First-principles data

Sr2TiO4 (distrontium titanate) in Fmmm, neutral titanium vacancy, biaxial ε∥ = -2%, (110) plane in the ordered lattice's basis, cell size 35 atoms by PBEsol+U → total magnetic moment per cell 4 μB, largest on-site spin moment 0.651 μB